We ran RPBE on MeNH2 adsorbed on bare Co(0001) (coverage 1.19 per nm², intact) and found that its minimum N-Co distance between adsorbate N and surface Co is 2.18 angstrom.